Computed values

[DFT (LDA)] Cr2RuIr5 (space group I4/mmm, #139): D(E) averaged from about 0.4 eV below to about 0.4 eV above E_F = 0.888 states/eV per atom, spin polarization P close to the Fermi level = 26.54 %, largest single-site spin moment (m_max) = 1.283 μB
[DFT-r2SCAN] PtNi4 (space group I4/m, #87): D(E) averaged from about 0.4 eV below to about 0.4 eV above E_F = 1.139 states/eV per atom, spin polarization P close to the Fermi level = -71.68 %, largest single-site spin moment (m_max) = 0.820 μB
[optB86b-vdW] Ni5Sb (space group Cmmm, #65): D(E) averaged from about 0.4 eV below to about 0.4 eV above E_F = 1.315 states/eV per atom
[OFR2] Ti5In (space group P2/m): D(E) averaged from about 0.4 eV below to about 0.4 eV above E_F = 1.277 states/eV per atom
[DFT-HSE06] NbPdGa (space group Fmm2, #42): D(E) averaged from about 0.4 eV below to about 0.4 eV above E_F = 0.314 states/eV per atom
[DFT-r2SCAN] Zr2PSeS (space group P2/m, #10): D(E) averaged from about 0.4 eV below to about 0.4 eV above E_F = 0.309 states/eV per atom
[HISS] Y4Cu3AgSn2 (space group Cm, #8): D(E) averaged from about 0.4 eV below to about 0.4 eV above E_F = 0.527 states/eV per atom
[r2SCAN+rVV10] LaRuCo2 (space group C2/m, #12): D(E) averaged from about 0.4 eV below to about 0.4 eV above E_F = 0.761 states/eV per atom, spin polarization P close to the Fermi level = -36.84 %, largest single-site spin moment (m_max) = 1.534 μB